r2SCAN+rVV10 run on BiIn4As3 in P-43m, #215 finished: plasmonic quality factor −ε_1/ε_2 at 250 nm = 0.313